| Crystal | Symmetry | Case | Functional | ΔE vs. the undeformed cell [meV atom⁻¹] | Tangential stress [GPa] |
|---|---|---|---|---|---|
| ordered In0.6Ga0.4P0.8Sb0.2 | Cm, monoclinic | +2.25% shear strain between [100] and [010] | r²SCAN | 1.171 | 0.664 |